compound & system & functional & remark & result \\
\hline
clean GaN(10$\bar{1}$0) surface & ordered monolayer of the phosphonic acid C12H27O3P (R-PO(OH)2 → RPO3H* + H*, R = dodecyl, H* on a surface anion), 4.06 molecules/nm², 2 per cell & BEEF-vdW on rev-vdW-DF2 geometries & this kind of calculation missed its lab check; such changes were mostly too negative; protons moved, so the layer isn't quite the equation's product & change in work function on coating (the step in the vacuum level, with no band bending) 0.69 eV \\
clean β-Ga$_{2}$O$_{3}$(010) slab & ordered monolayer of the sulfonic acid C4H10O3S (R-SO3H → RSO3* + H*, R = butyl, H* on a surface anion), 1.46 molecules/nm², 1 per cell & r2SCAN+rVV10 on rev-vdW-DF2 geometries & this kind of calculation missed its lab check; such changes were mostly too negative & change in work function on coating (the step in the vacuum level, with no band bending) -0.54 eV \\
bare WC(0001), ending in W & ordered monolayer of the amine C10H6F17N (R-NH2 → RNH2*, R = 1H,1H,2H,2H-perfluorodecyl), 2.73 molecules/nm², 1 per cell & optB88-vdW on rev-vdW-DF2 geometries & this kind of calculation missed its lab check; such changes were mostly too negative; noisy by about 0.05 eV & change in work function on coating -1.22 eV \\
pristine Ta(110) & ordered monolayer of C6H6O (R-OH → RO* + ½ H2, R = phenyl), 4.35 molecules/nm², 2 per cell & optB88-vdW on rev-vdW-DF2 geometries & this kind of calculation missed its lab check; such changes were mostly too negative; noisy by about 0.05 eV; a ring has leant over, and binds through its carbons & change in work function on coating -1.85 eV \\
bare rutile SnO2(110) & ordered monolayer of the thiol C12H23F3S (R-SH → RS* + H*, R = 12,12,12-trifluorododecyl, H* on a surface anion), 2.33 molecules per nm², 1 per cell & BEEF-vdW on rev-vdW-DF2 geometries & this kind of calculation missed its lab check; sensitive to the slab's thickness; such changes were mostly too negative & change in work function on coating (the step in the vacuum level, with no band bending) -0.81 eV \\
pristine Pt(111) & ordered monolayer of the sulfonic acid C18H38O3S (R-SO3H → RSO3* + ½ H2, R = octadecyl), 3.75 molecules/nm², 1 per cell & optB88-vdW on rev-vdW-DF2 geometries & this kind of calculation missed its lab check; such changes were mostly too negative; noisy by about 0.05 eV & change in work function on coating -0.19 eV \\
bare monoclinic HfO2(001) & ordered monolayer of the carboxylic acid C8H8O2 (R-COOH → RCOO* + H*, R = benzyl, H* on a surface anion), 2.53 molecules per nm², 2 per cell & r2SCAN+rVV10 on rev-vdW-DF2 geometries & this kind of calculation missed its lab check; such changes were mostly too negative; the surface may rebuild to a lower form; includes a rearrangement of the surface & change in work function on coating (the step in the vacuum level, with no band bending) -1.53 eV \\
clean RuAl(110) surface & ordered monolayer of the thiol C2H6S (R-SH → RS* + ½ H2, R = ethyl), 5.32 molecules/nm², 2 per cell & optB88-vdW on rev-vdW-DF2 geometries & this kind of calculation missed its lab check; r2SCAN+rVV10's magnetism here may be an artefact; such changes were mostly too negative; noisy by about 0.05 eV & change in work function on coating -1.33 eV \\
clean NiAl(110) surface & ordered monolayer of the alcohol C8H18O (R-OH → RO* + ½ H2, R = octyl), 3.46 molecules/nm², 2 per cell & r2SCAN+rVV10 on rev-vdW-DF2 geometries & this kind of calculation missed its lab check; such changes were mostly too negative & change in work function on coating -1.88 eV \\
bare wurtzite ZnO(10-10) & ordered monolayer of the alcohol C4H10O (R-OH → RO* + H*, R = butyl, H* on a surface anion), 2.98 molecules per nm², 1 per cell & optB88-vdW on rev-vdW-DF2 geometries & this kind of calculation missed its lab check; such changes were mostly too negative & change in work function on coating (the step in the vacuum level, with no band bending) -0.47 eV \\
bare Cu(110) & ordered monolayer of the phosphonic acid C12H27O3P (R-PO(OH)2 → RPO3H* + ½ H2, R = dodecyl), 4.46 molecules per nm², 2 per cell & optB88-vdW on rev-vdW-DF2 geometries & this kind of calculation missed its lab check; such changes were mostly too negative; noisy by about 0.05 eV; a thicker slab binds a little more weakly & change in work function on coating -0.46 eV \\
pristine Al(111) & ordered monolayer of the thiol C12H10S (R-SH → RS* + ½ H2, R = biphenyl-4-yl), 4.15 molecules/nm², 2 per cell & BEEF-vdW on rev-vdW-DF2 geometries & this kind of calculation missed its lab check; such changes were mostly too negative; a thicker slab binds a little more weakly & change in work function on coating -0.62 eV \\
bare tetragonal SrTiO3(001), TiO2-ended & ordered monolayer of the alcohol C12H26O (R-OH → RO* + H*, R = dodecyl, H* on a surface anion), 3.3 molecules/nm², 1 per cell & r2SCAN+rVV10 on rev-vdW-DF2 geometries & this kind of calculation missed its lab check; such changes were mostly too negative & change in work function on coating (the step in the vacuum level, with no band bending) -0.54 eV \\
clean ZrN(100) surface & ordered monolayer of the amine C8H19N (R-NH2 → RNH2*, R = octyl), 4.77 molecules/nm², 1 per cell & r2SCAN+rVV10 on rev-vdW-DF2 geometries & this kind of calculation missed its lab check; such changes were mostly too negative & change in work function on coating -1.37 eV \\
bare MgO(100) & ordered monolayer of the thiol C6H6S (R-SH → RS* + H*, R = phenyl, H* on a surface anion), 4.55 molecules per nm², 2 per cell & optB88-vdW on rev-vdW-DF2 geometries & this kind of calculation missed its lab check; such changes were mostly too negative; protons moved, so the layer isn't quite the equation's product & change in work function on coating (the step in the vacuum level, with no band bending) 0.49 eV \\
clean AlN(10$\bar{1}$0) surface & ordered monolayer of the phosphonic acid C7H9O3P (R-PO(OH)2 → RPO3H* + H*, R = benzyl, H* on a surface anion), 4.32 molecules/nm², 2 per cell & optB88-vdW on rev-vdW-DF2 geometries & this kind of calculation missed its lab check; such changes were mostly too negative; protons moved, so the layer isn't quite the equation's product; the molecules pull a cation off the surface, and may etch it & change in work function on coating (the step in the vacuum level, with no band bending) 0.20 eV \\
bare hexagonal La$_{2}$O$_{3}$(0001) & ordered monolayer of the alcohol C4H10O (R-OH → RO* + H*, R = butyl, H* on a surface anion), 3.74 molecules/nm², 2 per cell & rev-vdW-DF2 & this kind of calculation missed its lab check; such changes were mostly too negative; includes a rearrangement of the surface & change in work function on coating (the step in the vacuum level, with no band bending) -1.27 eV \\
clean α-Al$_{2}$O$_{3}$(1$\bar{1}$02) surface & ordered monolayer of the amine C10H6F17N (R-NH2 → RNH2*, R = 1H,1H,2H,2H-perfluorodecyl), 3.08 molecules/nm², 3 per cell & rev-vdW-DF2 & this kind of calculation missed its lab check; such changes were mostly too negative & change in work function on coating (the step in the vacuum level, with no band bending) -1.04 eV \\
pristine Ag(111) & ordered monolayer of the phosphonic acid C7H9O3P (R-PO(OH)2 → RPO3H* + ½ H2, R = benzyl), 3.97 molecules/nm², 2 per cell & BEEF-vdW on rev-vdW-DF2 geometries & this kind of calculation missed its lab check; such changes were mostly too negative & change in work function on coating -0.27 eV \\
clean TiN(100) surface & ordered monolayer of the thiol C6HF5S (R-SH → RS* + ½ H2, R = pentafluorophenyl), 3.2 molecules/nm², 2 per cell & optB88-vdW on rev-vdW-DF2 geometries & this kind of calculation missed its lab check; such changes were mostly too negative; noisy by about 0.05 eV & change in work function on coating 2.25 eV \\
bare W(110) & ordered monolayer of the thiol C6HF5S (R-SH → RS* + ½ H2, R = pentafluorophenyl), 3.54 molecules per nm², 2 per cell & BEEF-vdW on rev-vdW-DF2 geometries & this kind of calculation missed its lab check; such changes were mostly too negative; a packing with broken molecules is lower, so the layer may not last & change in work function on coating 0.14 eV \\
bare Au(111) & ordered monolayer of the alcohol C8H18O (R-OH → RO* + ½ H2, R = octyl), 5.49 molecules per nm², 2 per cell & rev-vdW-DF2 & this kind of calculation missed its lab check; such changes were mostly too negative; without the herringbone reconstruction & change in work function on coating -0.75 eV \\
bare Rh(111) & ordered monolayer of the phosphonic acid C18H39O3P (R-PO(OH)2 → RPO3H* + ½ H2, R = octadecyl), 4.02 molecules per nm², 1 per cell & optB88-vdW on rev-vdW-DF2 geometries & this kind of calculation missed its lab check; such changes were mostly too negative; noisy by about 0.05 eV & change in work function on coating -1.79 eV \\
bare anatase TiO2(101) & ordered monolayer of the phosphonic acid C11H26NO3P (R-PO(OH)2 → RPO3H* + H*, R = 11-aminoundecyl, H* on a surface anion), 5.17 molecules per nm², 2 per cell & rev-vdW-DF2 & this kind of calculation missed its lab check; such changes were mostly too negative; protons moved, so the layer isn't quite the equation's product & change in work function on coating (the step in the vacuum level, with no band bending) -1.82 eV \\
bare CoSi2(111), ending in a Si-Co-Si trilayer & ordered monolayer of the thiol C4H10S (R-SH → RS* + ½ H2, R = butyl), 5.47 molecules per nm², 2 per cell & r2SCAN+rVV10 on rev-vdW-DF2 geometries & this kind of calculation missed its lab check; such changes were mostly too negative & change in work function on coating -2.48 eV \\
bare (001)-oriented monoclinic ZrO$_{2}$ surface & ordered monolayer of the phosphonic acid C18H39O3P (R-PO(OH)2 → RPO3H* + H*, R = octadecyl, H* on a surface anion), 3.73 molecules/nm², 1 per cell & optB88-vdW on rev-vdW-DF2 geometries & this kind of calculation missed its lab check; such changes were mostly too negative; the surface may rebuild to a lower form; includes a rearrangement of the surface & change in work function on coating (the step in the vacuum level, with no band bending) -1.28 eV \\
Ge(111) with a full monolayer of atomic H in atop positions & ordered monolayer of the alkene C14H28 (Ge-H* + R-CH=CH2 → Ge-CH2CH2R*, R = dodecyl), 4.81 molecules/nm², 2 per cell & r2SCAN+rVV10 on rev-vdW-DF2 geometries & this kind of calculation missed its lab check; such changes were mostly too negative & change in work function on coating (the step in the vacuum level, with no band bending) -0.88 eV \\
pristine Ir(111) & ordered monolayer of the carboxylic acid C7H6O2 (R-COOH → RCOO* + ½ H2, R = phenyl), 3.93 molecules/nm², 2 per cell & rev-vdW-DF2 & this kind of calculation missed its lab check; such changes were mostly too negative & change in work function on coating -2.14 eV \\
clean TiC(100) surface & ordered monolayer of the phosphonic acid C6H7O3P (R-PO(OH)2 → RPO3H* + ½ H2, R = phenyl), 3.06 molecules/nm², 2 per cell & rev-vdW-DF2 & this kind of calculation missed its lab check; such changes were mostly too negative & change in work function on coating -0.38 eV \\
bare W$_{2}$N(001) crystallizing in the tetragonal β-Mo$_{2}$N type & ordered monolayer of the thiol C4H10S (R-SH → RS* + ½ H2, R = butyl), 5.46 molecules/nm², 1 per cell & optB88-vdW on rev-vdW-DF2 geometries & this kind of calculation missed its lab check; such changes were mostly too negative; noisy by about 0.05 eV & change in work function on coating -0.86 eV \\
pristine Ni(111) & ordered monolayer of the sulfonic acid C12H26O3S (R-SO3H → RSO3* + ½ H2, R = dodecyl), 3.21 molecules/nm², 1 per cell & r2SCAN+rVV10 on rev-vdW-DF2 geometries & this kind of calculation missed its lab check; such changes were mostly too negative & change in work function on coating 0.16 eV \\
pristine Mo(110) & ordered monolayer of the carboxylic acid C12H22O2 (R-COOH → RCOO* + ½ H2, R = undec-10-enyl), 4.09 molecules/nm², 2 per cell & optB88-vdW on rev-vdW-DF2 geometries & this kind of calculation missed its lab check; such changes were mostly too negative; noisy by about 0.05 eV; a carboxylate has bent over, and binds through its carbon too & change in work function on coating -0.47 eV \\